Computed values

hybrid DFT (HSE06) gives Ni2B (dinickel boride) (I4/mcm, no. 140) (+1.2% [001] uniaxial strain) a theoretical E_g of 0.00 eV. In experiments on unstrained Ni2B (I4/mcm), the band gap is 0 eV (metallic, no gap). DFT (r2SCAN) gives Ga2Mg6N (Fm-3m, no. 225) a theoretical E_g of 0.00 eV. hybrid DFT (HSE06) predicts that LaPtGe2Al (I4mm) has a formation energy from the elements of -0.91 eV atom⁻¹. hybrid DFT (HSE06) gives CuAgAsO4 (I-4, no. 82) (strained +4.5% in shear between [100] and [001]) a frequency of the lowest Γ-point optical mode (negative values denote imaginary frequencies) of 65.47 1/cm. DFT (r2SCAN) predicts that SnSrSeTe (Pmm2, no. 25) has a formation energy from the elements of -1.22 eV atom⁻¹. PET-OMAD-S (machine-learned potential) predicts that NbTaHfSi6 (P2, no. 3) has a mean atomic volume of 14.8 Å3/atom. DFT-PBEsol gives InAu2CuSb2 (P-4m2, no. 115) a theoretical E_g of 0.00 eV. SevenNet-l3i5 (machine-learned potential) predicts that Zn3Al (Pm-3m) has a formation energy from the elements of 0.01 eV atom⁻¹. DFT (r2SCAN) gives LaHgS2 (Pmma) (remark: without LO-TO splitting) a maximum zone-center phonon frequency (no LO-TO splitting) of 222 1/cm. DFT-PBEsol gives CdHg2Zn2S5 (R3m) a theoretical E_g^dir of 0.425 eV. r²SCAN+D3(BJ) gives GaMg2PN4 (Pmn21, no. 31) (under biaxial strain of +1.6% in the (001) plane, other dimensions fixed) a static dielectric constant of 9.1. SevenNet-0 (machine-learned potential) gives AgLaO (P4/nmm, no. 129) a formation energy from the elements of -1.96 eV atom⁻¹.